Relaxed structures from a DFT study of an adlayer of EtCp on Ir(100)

They can include metastable forms and reference structures, such as a clean host or a free molecule. Learned potentials proposed many of the starting structures, and made any amorphous part.

A slab (C7H9Ir125), relaxed in rev-vdW-DF2 with the first 75 atoms held:
141
Lattice="13.643 0 0 0 13.643 0 0 0 27.5" pbc="T T F"
Ir 0 0 6
Ir 2.729 0 6
Ir 5.457 0 6
Ir 8.186 0 6
Ir 10.914 0 6
Ir 0 2.729 6
Ir 2.729 2.729 6
Ir 5.457 2.729 6
Ir 8.186 2.729 6
Ir 10.914 2.729 6
Ir 0 5.457 6
Ir 2.729 5.457 6
Ir 5.457 5.457 6
Ir 8.186 5.457 6
Ir 10.914 5.457 6
Ir 0 8.186 6
Ir 2.729 8.186 6
Ir 5.457 8.186 6
Ir 8.186 8.186 6
Ir 10.914 8.186 6
Ir 0 10.914 6
Ir 2.729 10.914 6
Ir 5.457 10.914 6
Ir 8.186 10.914 6
Ir 10.914 10.914 6
Ir 1.364 1.364 7.929
Ir 4.093 1.364 7.929
Ir 6.822 1.364 7.929
Ir 9.55 1.364 7.929
Ir 12.279 1.364 7.929
Ir 1.364 4.093 7.929
Ir 4.093 4.093 7.929
Ir 6.822 4.093 7.929
Ir 9.55 4.093 7.929
Ir 12.279 4.093 7.929
Ir 1.364 6.822 7.929
Ir 4.093 6.822 7.929
Ir 6.822 6.822 7.929
Ir 9.55 6.822 7.929
Ir 12.279 6.822 7.929
Ir 1.364 9.55 7.929
Ir 4.093 9.55 7.929
Ir 6.822 9.55 7.929
Ir 9.55 9.55 7.929
Ir 12.279 9.55 7.929
Ir 1.364 12.279 7.929
Ir 4.093 12.279 7.929
Ir 6.822 12.279 7.929
Ir 9.55 12.279 7.929
Ir 12.279 12.279 7.929
Ir 0 0 9.859
Ir 2.729 0 9.859
Ir 5.457 0 9.859
Ir 8.186 0 9.859
Ir 10.914 0 9.859
Ir 0 2.729 9.859
Ir 2.729 2.729 9.859
Ir 5.457 2.729 9.859
Ir 8.186 2.729 9.859
Ir 10.914 2.729 9.859
Ir 0 5.457 9.859
Ir 2.729 5.457 9.859
Ir 5.457 5.457 9.859
Ir 8.186 5.457 9.859
Ir 10.914 5.457 9.859
Ir 0 8.186 9.859
Ir 2.729 8.186 9.859
Ir 5.457 8.186 9.859
Ir 8.186 8.186 9.859
Ir 10.914 8.186 9.859
Ir 0 10.914 9.859
Ir 2.729 10.914 9.859
Ir 5.457 10.914 9.859
Ir 8.186 10.914 9.859
Ir 10.914 10.914 9.859
Ir 1.362 1.366 11.829
Ir 4.077 1.383 11.835
Ir 6.818 1.361 11.806
Ir 9.549 1.361 11.808
Ir 12.275 1.36 11.819
Ir 1.372 4.084 11.803
Ir 4.095 4.098 11.831
Ir 6.823 4.094 11.803
Ir 9.55 4.093 11.807
Ir 12.274 4.092 11.819
Ir 1.365 6.823 11.819
Ir 4.097 6.824 11.818
Ir 6.825 6.829 11.803
Ir 9.553 6.824 11.809
Ir 12.277 6.823 11.821
Ir 1.363 9.55 11.806
Ir 12.275 9.548 11.809
Ir 4.097 9.551 11.808
Ir 6.823 9.553 11.811
Ir 9.549 9.551 11.812
Ir 1.362 12.277 11.803
Ir 4.096 12.281 11.806
Ir 6.822 12.278 11.81
Ir 9.547 12.277 11.811
Ir 12.272 12.275 11.803
Ir 5.458 0 13.629
Ir 8.184 0.001 13.63
Ir 5.487 2.731 13.63
Ir 8.185 2.728 13.627
Ir 10.895 2.727 13.629
Ir 5.485 5.464 13.629
Ir 8.186 5.459 13.628
Ir 10.898 5.457 13.632
Ir 0 8.202 13.632
Ir 2.73 8.206 13.627
Ir 5.46 8.186 13.631
Ir 8.186 8.186 13.63
Ir 10.914 8.185 13.632
Ir 2.729 10.913 13.627
Ir 5.455 10.916 13.63
Ir 8.185 10.915 13.629
Ir 10.914 10.914 13.63
Ir 13.641 10.914 13.628
Ir 2.726 13.611 13.624
Ir 10.912 13.64 13.63
Ir 13.634 13.618 13.627
Ir 13.637 2.736 13.664
Ir 0.012 5.439 13.666
Ir 2.721 5.475 13.665
Ir 2.75 2.689 13.763
C 0.614 4.805 15.636
C 0.47 3.307 15.673
C 2.084 5.099 15.676
C 1.834 2.725 15.849
C 2.78 3.808 15.79
H 1.55 0.619 16.133
H 4.093 0.986 16.188
H 3.8 3.738 16.167
H 13.305 2.893 16.289
H 13.604 5.387 16.299
H 2.439 5.953 16.263
C 2.017 1.468 16.669
C 3.447 1.122 17.07
H 3.461 0.182 17.639
H 1.407 1.61 17.583
H 3.892 1.904 17.704

A slab (C7H9Ir125), relaxed in rev-vdW-DF2 with the first 75 atoms held:
141
Lattice="13.643 0 0 0 13.643 0 0 0 27.5" pbc="T T F"
Ir 0 0 6
Ir 2.729 0 6
Ir 5.457 0 6
Ir 8.186 0 6
Ir 10.914 0 6
Ir 0 2.729 6
Ir 2.729 2.729 6
Ir 5.457 2.729 6
Ir 8.186 2.729 6
Ir 10.914 2.729 6
Ir 0 5.457 6
Ir 2.729 5.457 6
Ir 5.457 5.457 6
Ir 8.186 5.457 6
Ir 10.914 5.457 6
Ir 0 8.186 6
Ir 2.729 8.186 6
Ir 5.457 8.186 6
Ir 8.186 8.186 6
Ir 10.914 8.186 6
Ir 0 10.914 6
Ir 2.729 10.914 6
Ir 5.457 10.914 6
Ir 8.186 10.914 6
Ir 10.914 10.914 6
Ir 1.364 1.364 7.929
Ir 4.093 1.364 7.929
Ir 6.822 1.364 7.929
Ir 9.55 1.364 7.929
Ir 12.279 1.364 7.929
Ir 1.364 4.093 7.929
Ir 4.093 4.093 7.929
Ir 6.822 4.093 7.929
Ir 9.55 4.093 7.929
Ir 12.279 4.093 7.929
Ir 1.364 6.822 7.929
Ir 4.093 6.822 7.929
Ir 6.822 6.822 7.929
Ir 9.55 6.822 7.929
Ir 12.279 6.822 7.929
Ir 1.364 9.55 7.929
Ir 4.093 9.55 7.929
Ir 6.822 9.55 7.929
Ir 9.55 9.55 7.929
Ir 12.279 9.55 7.929
Ir 1.364 12.279 7.929
Ir 4.093 12.279 7.929
Ir 6.822 12.279 7.929
Ir 9.55 12.279 7.929
Ir 12.279 12.279 7.929
Ir 0 0 9.859
Ir 2.729 0 9.859
Ir 5.457 0 9.859
Ir 8.186 0 9.859
Ir 10.914 0 9.859
Ir 0 2.729 9.859
Ir 2.729 2.729 9.859
Ir 5.457 2.729 9.859
Ir 8.186 2.729 9.859
Ir 10.914 2.729 9.859
Ir 0 5.457 9.859
Ir 2.729 5.457 9.859
Ir 5.457 5.457 9.859
Ir 8.186 5.457 9.859
Ir 10.914 5.457 9.859
Ir 0 8.186 9.859
Ir 2.729 8.186 9.859
Ir 5.457 8.186 9.859
Ir 8.186 8.186 9.859
Ir 10.914 8.186 9.859
Ir 0 10.914 9.859
Ir 2.729 10.914 9.859
Ir 5.457 10.914 9.859
Ir 8.186 10.914 9.859
Ir 10.914 10.914 9.859
Ir 1.38 1.351 11.832
Ir 4.098 1.366 11.834
Ir 6.823 1.367 11.819
Ir 9.551 1.368 11.808
Ir 12.281 1.367 11.807
Ir 1.36 4.09 11.806
Ir 4.093 4.094 11.804
Ir 6.829 4.095 11.803
Ir 9.553 4.094 11.811
Ir 12.278 4.092 11.811
Ir 1.361 6.821 11.808
Ir 4.093 6.821 11.807
Ir 6.824 6.824 11.809
Ir 9.551 6.82 11.811
Ir 12.277 6.819 11.811
Ir 1.36 9.547 11.819
Ir 4.092 9.545 11.819
Ir 6.824 9.548 11.821
Ir 9.549 9.547 11.809
Ir 12.276 9.545 11.804
Ir 1.365 12.277 11.827
Ir 4.086 12.287 11.803
Ir 6.822 12.28 11.82
Ir 9.55 12.277 11.806
Ir 12.277 12.277 11.804
Ir 8.208 0.001 13.627
Ir 10.913 0.001 13.627
Ir 13.612 -0.001 13.627
Ir 0.001 2.729 13.631
Ir 8.187 2.731 13.631
Ir 10.916 2.727 13.63
Ir 2.728 2.758 13.63
Ir 5.464 2.759 13.629
Ir 0.001 5.456 13.629
Ir 2.728 5.456 13.627
Ir 5.459 5.458 13.627
Ir 8.186 5.457 13.63
Ir 10.915 5.457 13.629
Ir 2.727 8.167 13.629
Ir 5.457 8.169 13.631
Ir 8.186 8.186 13.632
Ir 10.914 8.185 13.63
Ir 13.641 8.184 13.631
Ir 8.203 10.913 13.632
Ir 10.914 10.912 13.628
Ir 13.619 10.906 13.628
Ir 2.691 0.015 13.744
Ir 2.736 10.909 13.663
Ir 5.441 10.922 13.667
Ir 5.483 13.638 13.674
C 4.81 11.506 15.643
C 3.308 11.406 15.668
C 5.148 12.965 15.688
C 3.884 0.059 15.769
C 2.764 12.791 15.804
H 3.83 1.085 16.137
H 0.691 12.454 16.231
H 2.865 10.619 16.29
H 5.37 10.831 16.303
H 6.016 13.301 16.263
H 1.227 0.48 16.492
C 1.523 13.069 16.62
C 1.751 12.765 18.108
H 2.005 11.708 18.27
H 2.566 13.38 18.519
H 0.839 12.983 18.682

A slab (C7H9Ir125), relaxed in rev-vdW-DF2 with the first 75 atoms held:
141
Lattice="13.643 0 0 0 13.643 0 0 0 27.5" pbc="T T F"
Ir 0 0 6
Ir 2.729 0 6
Ir 5.457 0 6
Ir 8.186 0 6
Ir 10.914 0 6
Ir 0 2.729 6
Ir 2.729 2.729 6
Ir 5.457 2.729 6
Ir 8.186 2.729 6
Ir 10.914 2.729 6
Ir 0 5.457 6
Ir 2.729 5.457 6
Ir 5.457 5.457 6
Ir 8.186 5.457 6
Ir 10.914 5.457 6
Ir 0 8.186 6
Ir 2.729 8.186 6
Ir 5.457 8.186 6
Ir 8.186 8.186 6
Ir 10.914 8.186 6
Ir 0 10.914 6
Ir 2.729 10.914 6
Ir 5.457 10.914 6
Ir 8.186 10.914 6
Ir 10.914 10.914 6
Ir 1.364 1.364 7.929
Ir 4.093 1.364 7.929
Ir 6.822 1.364 7.929
Ir 9.55 1.364 7.929
Ir 12.279 1.364 7.929
Ir 1.364 4.093 7.929
Ir 4.093 4.093 7.929
Ir 6.822 4.093 7.929
Ir 9.55 4.093 7.929
Ir 12.279 4.093 7.929
Ir 1.364 6.822 7.929
Ir 4.093 6.822 7.929
Ir 6.822 6.822 7.929
Ir 9.55 6.822 7.929
Ir 12.279 6.822 7.929
Ir 1.364 9.55 7.929
Ir 4.093 9.55 7.929
Ir 6.822 9.55 7.929
Ir 9.55 9.55 7.929
Ir 12.279 9.55 7.929
Ir 1.364 12.279 7.929
Ir 4.093 12.279 7.929
Ir 6.822 12.279 7.929
Ir 9.55 12.279 7.929
Ir 12.279 12.279 7.929
Ir 0 0 9.859
Ir 2.729 0 9.859
Ir 5.457 0 9.859
Ir 8.186 0 9.859
Ir 10.914 0 9.859
Ir 0 2.729 9.859
Ir 2.729 2.729 9.859
Ir 5.457 2.729 9.859
Ir 8.186 2.729 9.859
Ir 10.914 2.729 9.859
Ir 0 5.457 9.859
Ir 2.729 5.457 9.859
Ir 5.457 5.457 9.859
Ir 8.186 5.457 9.859
Ir 10.914 5.457 9.859
Ir 0 8.186 9.859
Ir 2.729 8.186 9.859
Ir 5.457 8.186 9.859
Ir 8.186 8.186 9.859
Ir 10.914 8.186 9.859
Ir 0 10.914 9.859
Ir 2.729 10.914 9.859
Ir 5.457 10.914 9.859
Ir 8.186 10.914 9.859
Ir 10.914 10.914 9.859
Ir 1.366 1.361 11.809
Ir 4.091 1.362 11.821
Ir 6.824 1.362 11.82
Ir 9.553 1.363 11.821
Ir 12.282 1.358 11.804
Ir 1.364 4.092 11.806
Ir 4.09 4.094 11.818
Ir 6.829 4.099 11.802
Ir 9.551 4.09 11.829
Ir 12.28 4.091 11.804
Ir 1.364 6.825 11.808
Ir 4.09 6.826 11.818
Ir 6.817 6.821 11.832
Ir 9.535 6.808 11.832
Ir 12.276 6.826 11.806
Ir 9.554 9.547 11.807
Ir 12.279 9.549 11.811
Ir 1.362 9.551 11.811
Ir 4.087 9.552 11.804
Ir 6.82 9.55 11.805
Ir 1.364 12.277 11.811
Ir 4.09 12.28 11.809
Ir 6.82 12.277 11.805
Ir 9.553 12.277 11.806
Ir 12.281 12.275 11.81
Ir 0 -0.001 13.63
Ir 2.728 0 13.632
Ir 0.001 2.726 13.628
Ir 2.712 2.728 13.631
Ir 10.943 2.725 13.63
Ir 0 5.458 13.627
Ir 2.709 5.458 13.628
Ir 10.945 5.457 13.628
Ir -0.001 8.184 13.63
Ir 2.728 8.188 13.631
Ir 5.451 8.212 13.631
Ir 8.184 8.216 13.629
Ir 10.914 8.185 13.632
Ir -0.001 10.914 13.629
Ir 2.728 10.914 13.63
Ir 5.455 10.915 13.628
Ir 8.187 10.915 13.627
Ir 10.913 10.913 13.629
Ir 5.457 13.626 13.63
Ir 8.187 13.622 13.628
Ir 10.917 13.638 13.627
Ir 5.474 2.739 13.665
Ir 8.177 2.712 13.673
Ir 5.439 5.448 13.669
Ir 8.217 5.485 13.736
C 6.109 3.314 15.635
C 7.608 3.104 15.72
C 5.851 4.793 15.674
C 8.2 4.467 15.766
C 7.162 5.456 15.771
H 10.155 1.803 16.056
H 9.194 4.642 16.177
H 7.28 6.463 16.17
H 5.498 2.683 16.297
H 5.014 5.164 16.276
H 7.715 1.063 16.373
C 8.083 2.049 16.712
C 9.582 1.987 16.984
H 9.961 2.917 17.435
H 9.81 1.165 17.678
H 7.557 2.255 17.666

A slab (C7H9Ir125), relaxed in rev-vdW-DF2 with the first 75 atoms held:
141
Lattice="13.643 0 0 0 13.643 0 0 0 27.5" pbc="T T F"
Ir 0 0 6
Ir 2.729 0 6
Ir 5.457 0 6
Ir 8.186 0 6
Ir 10.914 0 6
Ir 0 2.729 6
Ir 2.729 2.729 6
Ir 5.457 2.729 6
Ir 8.186 2.729 6
Ir 10.914 2.729 6
Ir 0 5.457 6
Ir 2.729 5.457 6
Ir 5.457 5.457 6
Ir 8.186 5.457 6
Ir 10.914 5.457 6
Ir 0 8.186 6
Ir 2.729 8.186 6
Ir 5.457 8.186 6
Ir 8.186 8.186 6
Ir 10.914 8.186 6
Ir 0 10.914 6
Ir 2.729 10.914 6
Ir 5.457 10.914 6
Ir 8.186 10.914 6
Ir 10.914 10.914 6
Ir 1.364 1.364 7.929
Ir 4.093 1.364 7.929
Ir 6.822 1.364 7.929
Ir 9.55 1.364 7.929
Ir 12.279 1.364 7.929
Ir 1.364 4.093 7.929
Ir 4.093 4.093 7.929
Ir 6.822 4.093 7.929
Ir 9.55 4.093 7.929
Ir 12.279 4.093 7.929
Ir 1.364 6.822 7.929
Ir 4.093 6.822 7.929
Ir 6.822 6.822 7.929
Ir 9.55 6.822 7.929
Ir 12.279 6.822 7.929
Ir 1.364 9.55 7.929
Ir 4.093 9.55 7.929
Ir 6.822 9.55 7.929
Ir 9.55 9.55 7.929
Ir 12.279 9.55 7.929
Ir 1.364 12.279 7.929
Ir 4.093 12.279 7.929
Ir 6.822 12.279 7.929
Ir 9.55 12.279 7.929
Ir 12.279 12.279 7.929
Ir 0 0 9.859
Ir 2.729 0 9.859
Ir 5.457 0 9.859
Ir 8.186 0 9.859
Ir 10.914 0 9.859
Ir 0 2.729 9.859
Ir 2.729 2.729 9.859
Ir 5.457 2.729 9.859
Ir 8.186 2.729 9.859
Ir 10.914 2.729 9.859
Ir 0 5.457 9.859
Ir 2.729 5.457 9.859
Ir 5.457 5.457 9.859
Ir 8.186 5.457 9.859
Ir 10.914 5.457 9.859
Ir 0 8.186 9.859
Ir 2.729 8.186 9.859
Ir 5.457 8.186 9.859
Ir 8.186 8.186 9.859
Ir 10.914 8.186 9.859
Ir 0 10.914 9.859
Ir 2.729 10.914 9.859
Ir 5.457 10.914 9.859
Ir 8.186 10.914 9.859
Ir 10.914 10.914 9.859
Ir 1.361 1.36 11.818
Ir 4.09 1.365 11.828
Ir 6.806 1.382 11.833
Ir 9.547 1.36 11.807
Ir 12.278 1.361 11.808
Ir 1.36 4.093 11.819
Ir 4.101 4.085 11.803
Ir 6.824 4.099 11.832
Ir 9.551 4.094 11.804
Ir 12.278 4.093 11.807
Ir 1.363 6.823 11.821
Ir 4.094 6.822 11.819
Ir 6.825 6.824 11.818
Ir 9.553 6.828 11.803
Ir 12.281 6.824 11.809
Ir 1.361 9.548 11.809
Ir 4.091 9.55 11.806
Ir 6.825 9.551 11.808
Ir 9.551 9.553 11.811
Ir 12.278 9.551 11.811
Ir 1.358 12.275 11.804
Ir 4.091 12.277 11.804
Ir 6.825 12.282 11.807
Ir 9.55 12.278 11.811
Ir 12.276 12.277 11.811
Ir 8.186 0.001 13.631
Ir 10.913 0.001 13.63
Ir 8.215 2.729 13.63
Ir 10.914 2.728 13.627
Ir 13.624 2.727 13.629
Ir 8.215 5.464 13.629
Ir 10.915 5.46 13.627
Ir 13.627 5.457 13.632
Ir 0 8.186 13.632
Ir 2.728 8.202 13.632
Ir 5.458 8.206 13.627
Ir 8.189 8.187 13.631
Ir 10.915 8.186 13.63
Ir 0 10.914 13.63
Ir 2.726 10.914 13.628
Ir 5.458 10.913 13.627
Ir 8.184 10.916 13.63
Ir 10.914 10.915 13.629
Ir 2.719 13.618 13.628
Ir 5.457 13.611 13.626
Ir 13.641 13.641 13.631
Ir 2.721 2.736 13.663
Ir 2.74 5.44 13.667
Ir 5.45 5.478 13.668
Ir 5.476 2.691 13.751
C 3.338 4.806 15.64
C 3.202 3.308 15.671
C 4.806 5.109 15.68
C 4.57 2.732 15.818
C 5.511 3.823 15.777
H 4.172 0.664 16.214
H 6.531 3.747 16.158
H 2.398 2.885 16.286
H 2.681 5.385 16.303
H 5.157 5.965 16.267
H 5.855 1.145 16.483
C 4.811 1.472 16.613
C 4.512 1.69 18.104
H 3.464 1.98 18.266
H 5.155 2.476 18.527
H 4.695 0.762 18.665

A slab (C7H9Ir125), relaxed in rev-vdW-DF2 with the first 75 atoms held:
141
Lattice="13.643 0 0 0 13.643 0 0 0 27.5" pbc="T T F"
Ir 0 0 6
Ir 2.729 0 6
Ir 5.457 0 6
Ir 8.186 0 6
Ir 10.914 0 6
Ir 0 2.729 6
Ir 2.729 2.729 6
Ir 5.457 2.729 6
Ir 8.186 2.729 6
Ir 10.914 2.729 6
Ir 0 5.457 6
Ir 2.729 5.457 6
Ir 5.457 5.457 6
Ir 8.186 5.457 6
Ir 10.914 5.457 6
Ir 0 8.186 6
Ir 2.729 8.186 6
Ir 5.457 8.186 6
Ir 8.186 8.186 6
Ir 10.914 8.186 6
Ir 0 10.914 6
Ir 2.729 10.914 6
Ir 5.457 10.914 6
Ir 8.186 10.914 6
Ir 10.914 10.914 6
Ir 1.364 1.364 7.929
Ir 4.093 1.364 7.929
Ir 6.822 1.364 7.929
Ir 9.55 1.364 7.929
Ir 12.279 1.364 7.929
Ir 1.364 4.093 7.929
Ir 4.093 4.093 7.929
Ir 6.822 4.093 7.929
Ir 9.55 4.093 7.929
Ir 12.279 4.093 7.929
Ir 1.364 6.822 7.929
Ir 4.093 6.822 7.929
Ir 6.822 6.822 7.929
Ir 9.55 6.822 7.929
Ir 12.279 6.822 7.929
Ir 1.364 9.55 7.929
Ir 4.093 9.55 7.929
Ir 6.822 9.55 7.929
Ir 9.55 9.55 7.929
Ir 12.279 9.55 7.929
Ir 1.364 12.279 7.929
Ir 4.093 12.279 7.929
Ir 6.822 12.279 7.929
Ir 9.55 12.279 7.929
Ir 12.279 12.279 7.929
Ir 0 0 9.859
Ir 2.729 0 9.859
Ir 5.457 0 9.859
Ir 8.186 0 9.859
Ir 10.914 0 9.859
Ir 0 2.729 9.859
Ir 2.729 2.729 9.859
Ir 5.457 2.729 9.859
Ir 8.186 2.729 9.859
Ir 10.914 2.729 9.859
Ir 0 5.457 9.859
Ir 2.729 5.457 9.859
Ir 5.457 5.457 9.859
Ir 8.186 5.457 9.859
Ir 10.914 5.457 9.859
Ir 0 8.186 9.859
Ir 2.729 8.186 9.859
Ir 5.457 8.186 9.859
Ir 8.186 8.186 9.859
Ir 10.914 8.186 9.859
Ir 0 10.914 9.859
Ir 2.729 10.914 9.859
Ir 5.457 10.914 9.859
Ir 8.186 10.914 9.859
Ir 10.914 10.914 9.859
Ir 1.358 1.361 11.816
Ir 4.091 1.361 11.819
Ir 6.822 1.364 11.823
Ir 9.549 1.361 11.807
Ir 12.276 1.358 11.804
Ir 1.364 4.089 11.83
Ir 4.086 4.099 11.803
Ir 6.825 4.094 11.819
Ir 9.551 4.092 11.806
Ir 12.278 4.092 11.805
Ir 1.38 6.807 11.833
Ir 4.097 6.821 11.831
Ir 6.825 6.826 11.818
Ir 9.551 6.825 11.808
Ir 12.282 6.825 11.807
Ir 1.36 9.546 11.807
Ir 12.279 9.55 11.811
Ir 4.094 9.551 11.804
Ir 6.828 9.553 11.804
Ir 9.553 9.551 11.811
Ir 1.361 12.276 11.807
Ir 4.095 12.279 11.806
Ir 6.824 12.281 11.809
Ir 9.551 12.276 11.81
Ir 12.277 12.275 11.81
Ir 8.192 0 13.629
Ir 10.915 -0.001 13.629
Ir 8.202 2.727 13.632
Ir 10.913 2.726 13.628
Ir 13.617 2.721 13.63
Ir 8.206 5.458 13.627
Ir 10.914 5.458 13.627
Ir 13.613 5.455 13.629
Ir 0.001 8.185 13.632
Ir 2.731 8.216 13.629
Ir 5.464 8.211 13.63
Ir 8.187 8.189 13.631
Ir 10.916 8.184 13.63
Ir 0.001 10.913 13.629
Ir 2.728 10.914 13.627
Ir 5.46 10.912 13.628
Ir 8.187 10.915 13.63
Ir 10.915 10.914 13.629
Ir 2.722 13.622 13.626
Ir 5.458 13.621 13.636
Ir 13.64 13.641 13.63
Ir 2.737 2.708 13.667
Ir 5.442 2.747 13.668
Ir 5.477 5.448 13.667
Ir 2.699 5.483 13.738
C 3.358 3.112 15.675
C 4.861 3.293 15.686
C 5.089 4.79 15.666
C 2.743 4.451 15.773
C 3.773 5.447 15.771
H 5.731 0.515 15.927
H 1.746 4.603 16.186
H 3.653 6.453 16.172
H 2.935 2.303 16.28
H 5.921 5.176 16.267
H 6.733 2.738 16.584
C 5.659 2.539 16.748
C 5.418 1.039 16.859
H 4.362 0.789 17.034
H 6.011 0.609 17.679
H 5.404 3.009 17.72

A slab (C14H18Ir125), relaxed in rev-vdW-DF2 with the first 75 atoms held:
157
Lattice="13.643 0 0 0 13.643 0 0 0 27.5" pbc="T T F"
Ir 0 0 6
Ir 2.729 0 6
Ir 5.457 0 6
Ir 8.186 0 6
Ir 10.914 0 6
Ir 0 2.729 6
Ir 2.729 2.729 6
Ir 5.457 2.729 6
Ir 8.186 2.729 6
Ir 10.914 2.729 6
Ir 0 5.457 6
Ir 2.729 5.457 6
Ir 5.457 5.457 6
Ir 8.186 5.457 6
Ir 10.914 5.457 6
Ir 0 8.186 6
Ir 2.729 8.186 6
Ir 5.457 8.186 6
Ir 8.186 8.186 6
Ir 10.914 8.186 6
Ir 0 10.914 6
Ir 2.729 10.914 6
Ir 5.457 10.914 6
Ir 8.186 10.914 6
Ir 10.914 10.914 6
Ir 1.364 1.364 7.929
Ir 4.093 1.364 7.929
Ir 6.822 1.364 7.929
Ir 9.55 1.364 7.929
Ir 12.279 1.364 7.929
Ir 1.364 4.093 7.929
Ir 4.093 4.093 7.929
Ir 6.822 4.093 7.929
Ir 9.55 4.093 7.929
Ir 12.279 4.093 7.929
Ir 1.364 6.822 7.929
Ir 4.093 6.822 7.929
Ir 6.822 6.822 7.929
Ir 9.55 6.822 7.929
Ir 12.279 6.822 7.929
Ir 1.364 9.55 7.929
Ir 4.093 9.55 7.929
Ir 6.822 9.55 7.929
Ir 9.55 9.55 7.929
Ir 12.279 9.55 7.929
Ir 1.364 12.279 7.929
Ir 4.093 12.279 7.929
Ir 6.822 12.279 7.929
Ir 9.55 12.279 7.929
Ir 12.279 12.279 7.929
Ir 0 0 9.859
Ir 2.729 0 9.859
Ir 5.457 0 9.859
Ir 8.186 0 9.859
Ir 10.914 0 9.859
Ir 0 2.729 9.859
Ir 2.729 2.729 9.859
Ir 5.457 2.729 9.859
Ir 8.186 2.729 9.859
Ir 10.914 2.729 9.859
Ir 0 5.457 9.859
Ir 2.729 5.457 9.859
Ir 5.457 5.457 9.859
Ir 8.186 5.457 9.859
Ir 10.914 5.457 9.859
Ir 0 8.186 9.859
Ir 2.729 8.186 9.859
Ir 5.457 8.186 9.859
Ir 8.186 8.186 9.859
Ir 10.914 8.186 9.859
Ir 0 10.914 9.859
Ir 2.729 10.914 9.859
Ir 5.457 10.914 9.859
Ir 8.186 10.914 9.859
Ir 10.914 10.914 9.859
Ir 4.073 1.345 11.825
Ir 1.352 1.363 11.822
Ir 6.825 1.37 11.8
Ir 9.548 1.368 11.807
Ir 12.272 1.366 11.814
Ir 1.362 4.092 11.81
Ir 4.093 4.09 11.822
Ir 6.808 4.109 11.828
Ir 9.544 4.09 11.806
Ir 12.269 4.093 11.797
Ir 1.362 6.818 11.815
Ir 4.103 6.812 11.801
Ir 6.821 6.824 11.831
Ir 9.549 6.822 11.804
Ir 12.275 6.826 11.803
Ir 1.365 9.548 11.824
Ir 4.097 9.55 11.822
Ir 6.832 9.547 11.807
Ir 9.555 9.553 11.801
Ir 12.278 9.551 11.816
Ir 1.37 12.286 11.802
Ir 4.089 12.279 11.824
Ir 6.827 12.277 11.798
Ir 9.552 12.28 11.805
Ir 12.277 12.279 11.817
Ir 8.186 0.001 13.626
Ir 10.895 0.002 13.625
Ir 2.723 2.731 13.626
Ir 5.456 2.699 13.624
Ir 8.183 2.728 13.631
Ir 10.913 2.732 13.629
Ir 13.632 2.753 13.625
Ir 8.214 5.458 13.628
Ir 10.915 5.457 13.626
Ir 13.622 5.455 13.624
Ir 8.211 8.192 13.629
Ir 10.916 8.188 13.629
Ir 13.627 8.171 13.631
Ir 5.484 10.924 13.623
Ir 8.188 10.913 13.628
Ir 10.899 10.914 13.631
Ir 5.489 13.641 13.619
Ir 5.486 5.421 13.742
Ir 2.711 5.463 13.672
Ir 2.74 8.151 13.663
Ir 5.451 8.204 13.668
Ir 0.018 10.925 13.669
Ir 2.721 10.923 13.662
Ir 13.621 13.637 13.665
Ir 2.767 0.022 13.767
C 3.329 7.531 15.629
C 0.657 11.53 15.635
C 3.118 6.031 15.716
C 4.811 7.787 15.672
C 2.158 11.392 15.671
C 0.36 13.001 15.674
C 1.649 0.057 15.791
C 4.481 5.437 15.772
C 5.471 6.473 15.775
C 2.736 12.758 15.851
H 1.766 3.526 16.056
H 4.847 12.5 16.126
H 1.715 1.076 16.172
H 4.431 1.387 16.21
H 4.655 4.443 16.184
H 6.48 6.355 16.17
H 2.702 8.131 16.306
H 5.183 8.62 16.281
H 2.573 10.593 16.299
H 0.08 10.88 16.306
H 13.148 13.352 16.262
H 1.082 5.963 16.388
C 2.062 5.577 16.721
C 3.992 12.944 16.672
C 1.973 4.079 16.991
C 4.317 0.732 17.09
H 2.903 3.683 17.425
H 5.264 0.756 17.648
H 3.861 12.322 17.58
H 3.532 1.152 17.736
H 1.155 3.867 17.695
H 2.288 6.097 17.674
